formula, symmetry, case, method, remark, result
BaInP, -, "(100) thin film, thickness: approx. 8 Å, indexing: ordered cell, substitution: Ca for outermost Ba", HSE06, -, calculated VBM–CBM gap 0.00 eV
InGa3, P4mm, "Cd substituting for In, 1 in 8", PBEsol+D3, doubtful, density of electronic states g(E) within roughly 0.4 eV on either side of the Fermi level 0.386 states/eV per atom
Y2S3, Pnma, "(010) surface, 3.8 Å film", r2SCAN+D3(BJ), -, ionization potential 6.76 eV
CuGaSnSe₄, I4̄, "germanium at the gallium position, on 1 of 5 sublattice sites", r²SCAN, -, "a 5.571 Å; lattice parameter c 11.31 Å; doped-site bond distance d_avg, averaged over the 4 nearest neighbours 2.409 Å; atomic volume change ΔΩ/Ω0 -0.349 %"
Sb₂OS₂ (100) surface, Cmc2₁, film thickness 7.7 Å, HSE06, "doubtful: the cells may differ in a second way, such as a distortion that only some of them made, so their differences needn't come from the stated change", calculated smallest direct gap 2.152 eV
AgZnGa (112̄0) surface, P3m1, film thickness 5.8 Å, LDA, doubtful: it includes the strain energy of another functional's geometry, surface energy 0.94 J/m^2
La₃Pd₂Ag (112̄0) surface, R3̄c, film thickness 7.7 Å, r²SCAN, -, calculated VBM–CBM gap 0.00 eV
ZrTiTe₃ (100) surface, P2₁/m, film thickness 13.5 Å, r2SCAN+SOC, -, calculated VBM–CBM gap 0.00 eV
Ti₆MoCu, I4/mmm, -, PBEsol, -, density of electronic states g(E) within roughly 0.4 eV on either side of the Fermi level 1.241 states/eV per atom
TaMo₂N₃ (101̄0) surface, P3̄1m, film thickness 12.9 Å, r²SCAN, -, vacuum work function 3.78 eV
Pd₂AuCu₂ (001) surface, C2/m, film thickness 4.3 Å, HSE06, -, calculated VBM–CBM gap 0.00 eV
ordered Zr₀.₅Ti₀.₅Se₂, C2/m, "isolated sheet, 2-layer slab", r²SCAN, -, calculated smallest direct gap 0.163 eV